{"compound": "magnesium mercury cadmium sulfide Mg₂HgCdS₄", "space_group": "I4̄2m", "method": "GGA-PBEsol", "bulk modulus B [GPa]": 59}